At the HSE06 hybrid DFT level, the Hf_Si defect near the polar-face SiO2/4H-SiC interface (2.5 Å into the amorphous SiO2 from interface 2, the C face, (000-1), of 4H-SiC against SiO2, at a site bonded to 1 C + 3 O) (remark: one site in one model; a metastable level; includes a wider rearrangement of the stack; its rebonding leaves an atom further out short of a bond; this method missed its lab check) shows an E(+1/0) − E_V in terms of the 4H-SiC valence band edge of 1.68 eV, a +1/0 transition level below the CBM of 4H-SiC of 1.45 eV, a (+1/0) charge transition level above the a-SiO2 VBM of 3.94 eV, an E_CBM(a-SiO2) − ε(+1/0) of 3.53 eV, an E(0/-1) − E_V in terms of the 4H-SiC valence band edge of 1.32 eV and a 0/-1 transition level below the CBM of 4H-SiC of 1.81 eV.

At the r2SCAN meta-GGA level, an O atom (bonded to 1 In and 2 Zn; 2.87 Å from the defect) at interstitial H (charge +1; as a hydroxyl; nearest metals Zn at 2.3 Å, Ga at 2.5 Å, Zn at 2.5 Å, In at 2.7 Å and Ga at 2.9 Å) in a-InGaZnO (In:Ga:Zn = 2:1:2) (remark: such values missed their lab check; a learned potential made the glass) shows a ¹⁷O QCC (C_Q) of 5.80 MHz and a quadrupole asymmetry parameter η of 0.35.

According to LC-ωPBE-D3(BJ)/SMD//B3LYP-D4, H3PO4-mediated Si–N bond breaking with H3O⁺ participation in the Si(NHSiH3)(NH2)2-NH2 cluster model of SiN_x in aqueous media (3 further explicit waters, etchant at 1 mol/L, its parts already together, associative path) (remark: this method missed its lab check; ωB97M-V's Si-N barriers are far below those from measured etch rates) has a largest free energy barrier at 25 °C measured from the reactants or any preceding on- or off-pathway minimum of 44.1 kJ mol⁻¹ and a log10 of the Eyring rate constant per bond (s⁻¹) at 25 °C and 1 M preassociated etchant of 5.1.

At the r²SCAN on PBEsol geometries level, substitutional S on the Nb site at the 1/2⟨111⟩ edge dislocation in Nb (Im-3m) (Burgers vector 1/2⟨111⟩, line along ⟨112⟩, glide plane (110), one defect per 8.0 Å of line) (remark: this method missed its lab check in other metals) shows a defect–dislocation binding energy, positive for attraction of 1.32 eV.

At the BEEF-vdW on rev-vdW-DF2 geometries level, an ordered monolayer of the thiol C12H23F3S (R-SH → RS* + ½ H2, R = 12,12,12-trifluorododecyl) on pristine Ir(111) (3.93 molecules per nm², 1 per cell) (remark: not checked against measurements) shows a work function Φ of the uncoated substrate of 5.72 eV.

According to DFT (PBEsol), the band of the Si-O stretch of O bonded to Hf and Si (one mode per cell) at the reacting site after the step HfCl4 → HfCl3* + Cl* on clean low-quartz SiO2(0001) terminated by siloxane bridges (1.4 nm² cell) (remark: such values missed their lab check in r2SCAN+rVV10; the product may have lower forms) has a harmonic frequency ω of 990 cm⁻¹.

At the PBEsol ΔSCF on r²SCAN+rVV10 geometries level, a surface Hf atom (bonded to 5 O and N, and to S of the adsorbate; 1.3 Å below the adsorbate-free surface's top heavy atom) beside intact adsorbed H2S on aminated m-HfO2(001) with 3.8 bridging NH2/nm² and 3.8 bridging OH/nm² (coverage 0.95 per nm²) (remark: its lab check passed, but had no case like this; the surface is metastable, as it has a lower form; its calibration, in a metal, may not carry over; less sure for a transition metal in a compound) shows a Hf 4f7/2 binding energy (referenced to the vacuum level of the adsorbate-free surface, calibrated to one measured line) of 20.23 eV.

According to r²SCAN+rVV10, the reaction H(surface) + 1/2 F2(g) → F(surface) + 1/2 H2(g) on F-for-H exchanged 4H-SiC(000-1) (12.2 per nm²) starting from one H on every top C (0.98 nm² cell) (remark: this method missed its lab check on metals; a rebuilt layer, which a real surface needn't reach; on the hexagonally stacked one of this polytype's two terraces) has an average reaction energy from zero to this coverage of -2.90 eV.

According to HSE06 hybrid DFT, near-interfacial C-site Si in the Al2O3/4H-SiC(0001) system (5.8 Å into the 4H-SiC from interface 2, the C face, (000-1), of 4H-SiC against Al2O3, at a site bonded to 4 Si) (remark: one site in one model; this method missed its lab check) has a 29Si isotropic hyperfine interaction at the main spin-bearing atom, charge state +1 of -3.3 MHz.

According to HISS, O-vacancy defect in a-InGaZnO4 cooled at 3 K ps⁻¹ (31 sampled sites that can trap electrons, Fermi level at the conduction band minimum) (remark: a learned potential made the glass; not checked against measurements) has a sites stable in the +2 charge state, as a share of all sites of 35 %.

According to HSE06 hybrid DFT, Mg on Ti's site next to Y on Ti's site in anatase TiO2 (I41/amd) (in its lowest form at each charge) (remark: the pair may not be bound; its two charges lie on unlike sites or axes; not checked against measurements) has a (-1/-3) charge transition level above the VBM of 1.50 eV, a pressure coefficient of ε(-1/-3) − E_V of -3 meV/GPa and a d[E_C − ε(-1/-3)]/dP of 1 meV/GPa.

According to HISS, nitrogen on the oxygen site near the interface of a-SiO2 on a-InGaZnO4 (6.3 Å into the amorphous InGaZnO4 from interface 2) (remark: one site in one model; shallow levels aren't counted; includes a wider rearrangement of the stack; a more oxidized form may be more stable; its depth differs with its charge) has a thermodynamically stable charge state with E_F at the valence band maximum of amorphous InGaZnO4 of 5 e and a charge state of lowest formation energy at the conduction band minimum of amorphous InGaZnO4 of -1 e.

According to r2SCAN meta-GGA, Au migration by the interstitial mechanism in HfSiO4 (I41/amd) (path: the lowest for long-range travel along one line, charge -1) (remark: not checked against measurements) has a migration barrier E_m of 0.39 eV.

At the r²SCAN molecular dynamics level, the recoil ejection of SiF(NH2) from the surface of β-Si3N4(0001) with 6.0 NH2 and 6.0 NH per nm², after adding 0.7 HF per nm² (kick along the outward normal to the group SiF(NH2) as a whole, which has 2 Si-N bonds to the surface and whose Si lies 1.57 Å below the highest atom, 1.50 nm² cell at 0 K, one trajectory after a recoil of 13.35 eV) (remark: may be off, as the trajectory didn't conserve energy well) shows a change in potential energy ΔU at t = 8.34 fs of 2.01 eV, a change in potential energy ΔU at t = 17.97 fs of 4.58 eV, a change in potential energy ΔU at t = 30.47 fs of 7.06 eV, a change in potential energy ΔU at t = 49.58 fs of 9.45 eV, a change in potential energy ΔU at t = 79.58 fs of 9.49 eV and a change in potential energy ΔU at t = 126.02 fs of 7.68 eV.

At the HSE06 hybrid DFT level, an N dangling bond (backed by two Si) with added Cl near the interface of nitrided SiO2 on Si(001) (2.0 Å into the amorphous SiO2 from interface 2) (remark: one site in one model; the site was built around H, so may be tight; a lower structure may be missing; not checked against measurements) shows a binding energy of Cl relative to a free Cl atom (positive if bound), charge state 0 before and after binding of 1.42 eV, a binding energy relative to an isolated Cl atom with the Fermi level at the Si valence band maximum (positive = bound) of 1.18 eV, a binding energy E_b with respect to a free Cl atom (E_F at Si mid-gap, E_b > 0 if bound) of 0.62 eV and a Cl binding energy with respect to the isolated atom, Fermi energy at the conduction-band edge of Si (positive if binding is favourable) of 0.05 eV.

At the ωB97M-V//ωB97X-D3(BJ) level, gaseous BMe(Me-amd) (name: (N,N'-dimethylacetamidinato)(methyl)boron) (remark: not checked against measurements) shows an adiabatic electron affinity of 0.12 eV.

According to r²SCAN+rVV10, NH2/H-terminated GaN(10-10) (NH2 on every top Ga, H on every top N) with 2.0 HF nm⁻² adsorbed (0.99 nm² cell) has a number of severed backbonds in the slab cell of 0.

At the RPBE on rescaled r²SCAN geometries level, one additional H atom incorporated in an amorphous Ta4N matrix (in one cell, at the most stable site, with nearby atoms Ta 1.96, Ta 2.00, Ta 2.05, Ta 2.06 Å away, without zero-point energy) (remark: not checked against measurements; a learned potential made the glass) shows an energy change per atom on dissolving from H2 gas into the most stable site of -0.40 eV.

At the HSE06 hybrid DFT level, Cu on Ga's site in zinc-blende GaP (F-43m) (charge 0, spin 1, about C3v symmetry, nucleus: Cu with 4 P at 2.27 to 2.32 Å, part of the defect and with the most spin) (remark: transition-metal guests' couplings missed their lab check; sensitive to the k-mesh; much of the isotropic part may be the PAW potential's error; rough, as it's sensitive to the k-mesh; the orbital term is left out, and may be large) shows an isotropic ⁶³Cu HFCC of -104 MHz.

At the r2SCAN meta-GGA level, a carbon–oxygen defect pair (C_B–O_N) in h-BN (P63/mmc) (at the measured lattice, charge 0) shows a B Bader charge (mean of 2 atoms, 1.9 Å from defect centre) of 2.27 e, a N Bader charge (mean of 2 atoms, 2.0 Å from defect centre) of -1.93 e, a N Bader charge (mean of 2 atoms, 2.5 Å from defect centre) of -2.21 e, a B Bader charge (mean of 2 atoms, 2.6 Å from defect centre) of 2.21 e, a N Bader charge (mean of 2 atoms, 3.1 Å from defect centre) of -2.22 e and a Bader charge of one B atom 3.2 Å from the defect center of 2.21 e.

At the ωB97M-V/SMD//B3LYP-D4 level, aqueous Mo-O scission with HF2⁻ as the etching species (MoO2(OH)-OMoO2OH cluster for MoO3) (no further explicit waters, etchant at 1 mol/L, a path on which the metal first binds the new group) (remark: this method missed its lab check; includes the metal's uptake of water; the metal may hold too few waters; with so few waters the separated reactants lie too high, so the etchant seems too reactive; forms with a further bridge, which can be much lower, were left out) shows a G(reactant complex) − G(separated reactants) at 25 °C of -20.5 kJ mol⁻¹, a free energy of the Mo–F bond-forming transition state TS1 relative to the isolated reactants at 25 °C of -9.2 kJ mol⁻¹, a Gibbs energy with respect to the infinitely separated reactants of the intermediate with the bond intact and a new group other than water coordinated to the metal at 25 °C of -26.5 kJ mol⁻¹, a Gibbs energy of the second transition state relative to the separated reactants (Mo-F forms, Mo-O breaks and H transfer, 25 °C) of -18.8 kJ/mol and a free energy of the product complex with respect to the isolated reactants at 25 °C of -34.9 kJ mol⁻¹.

According to r2SCAN meta-GGA, cleavage through a sheet of Y on Mo sites in the (100) plane of Mo (Im-3m) (2.52 Y per nm² or 1 per 4 primitive cells of the plane, neutral cell, cut between atomic planes 1.58 Å apart, with Y on the relaxed surface after cleaving) (remark: r2SCAN probably overstates the clean faces' magnetism) has a workfunction (of the face with Y) of 3.34 eV.

At the rev-vdW-DF2 with HSE06 band edges level, interstitial Ag in rhombohedral YOF (R-3m) (with the pure elements as reservoirs) (remark: a lower state may be missing; not checked against measurements) shows a formation energy with the Fermi level at midgap of 4.19 eV and a ground-state defect charge for E_F − E_V = E_g/2 of 1 e.

At the HSE06 on r²SCAN geometries level, an extra Rh atom in amorphous Si4O5N2 (charge +2, Fermi level at mid-gap, mean over cells' lowest sites) (remark: not checked against measurements; a learned potential made the glass; an electronic state is unsure) shows an E_sol (ref. free Rh atom) of 0.21 eV.

According to PBEsol on HSE06 geometries, interstitial Ru in alpha-Al2O3 (R-3c) (charge +3, spin 1/2, about C1 symmetry, nucleus: Al with 6 O at 1.80 to 2.12 Å, 3.49 Å from the atom with the most spin) (remark: the isotropic part lacks core polarization) has a ²⁷Al isotropic hyperfine coupling constant of 9.25 MHz and a ²⁷Al anisotropic hyperfine constant b (A∥ = a + 2b) of 1.13 MHz.

At the ωB97M-V/SMD//B3LYP-D4 with no outer waters level, aqueous [Hf(C2H3O2)2(OH)3(H2O)]⁻ (pentagonal bipyramidal, singlet, ligand bound by 3 carboxyl O; ligand, in any protonation state: acetate) shows an E(HOMO) of -10.304 eV, an ε_LUMO (orbital may be diffuse) of 0.814 eV, a continuum-model energy of solvation of -304.0 kJ mol⁻¹ and a total dipole moment (COM origin) of 6.58 D.

According to DLPNO-CCSD(T)/CBS//B3LYP-D4 plus ωB97M-V/SMD solvation, the aqueous oxidation of the Si-H bond of Si(SiH3)F2-H (a cluster model of silicon) by H2O2 with HF (3 further explicit waters, etchant at 1 mol/L, its parts already together, multistep oxidation) (remark: this method missed its lab check) has a ΔG‡ at 25 °C (maximum rise in G from the reactants or any prior minimum) of 87.3 kJ mol⁻¹ and a log10 of the Eyring rate constant per bond (s⁻¹) at 25 °C and 1 M preassociated etchant of -2.5.

At the rev-vdW-DF2 level, an ordered monolayer of the phosphonic acid C4H11O3P (R-PO(OH)2 → RPO3H* + ½ H2, R = butyl) on bare CoSi2(111), ending in a Si-Co-Si trilayer (remark: not checked against measurements; a small difference, which magnifies errors; at one density or more, a packing that reacted further is lower, so the layer may not last; at one density or more, a proton has passed between the heads, so the equation gives their average form; at one density or more, includes a rearrangement of the surface) shows an energy change per molecule added on taking the packing density from 3.28 to 4.10 per nm² (negative if energy is released) of -2.4 eV.

At the optB88-vdW//rev-vdW-DF2 level, the reaction MoI4(g) + 12 SiHCl3(g) → MoSi2(s) + 6 SiCl4(g) + 4 SiCl3I(g) + 6 H2(g) (remark: this method missed its lab check, putting depositions too far uphill) shows a ΔE_el for the reaction of -2.07 eV, a ΔG_rxn (200 °C, each gas at 1 bar) of -2.96 eV, a ΔG_rxn (300 °C, each gas at 1 bar) of -3.10 eV and a ΔG_rxn (400 °C, each gas at 1 bar) of -3.25 eV.

According to r²SCAN ΔSCF, a carbon–rhenium defect pair (C_S–Re_Mo) in 2H-MoS2 (2H polytype, at the measured lattice, charge -1, atom: C with 1 Re at 1.97 Å and 2 Mo at 2.05 Å, part of the defect) (remark: such values missed their lab check) has a C 1s core-level binding energy shift relative to substitutional C on the S site in charge state -2 of 0.70 eV, an initial-state component of the C 1s XPS chemical shift, referenced to carbon substituting for sulfur in the -2 charge state of 0.67 eV and a final-state screening term in ΔE_B(C 1s) relative to C_S(q = -2) of 0.03 eV.

At the RPBE ΔSCF on r²SCAN+rVV10 geometries level, a C atom (bonded to 2 H, O and C; one of 3 alike) of intact adsorbed (3-aminopropyl)triethoxysilane on pristine Ru(0001) (coverage 0.63 per nm²) (remark: its lab check passed, but had no case like this) shows a C 1s binding energy (referenced to the Fermi level, calibrated to one measured line) of 286.53 eV.

According to PBEsol with a finer k-mesh on r²SCAN+rVV10 geometries, an MFM capacitor at 0 V (ferroelectric: Pca21 Hf0.5Zr0.5O2 (111), both electrodes: Ir (111)) (6 cation planes thick, ordered alloy, fcc Ir strained to fit the film, abrupt single-domain model, polarization counted from cubic fluorite, with 1/2 N added for each outermost cation at its top interface) (remark: not checked against measurements) has an E_up − E_down per unit area of -0.12 J m⁻².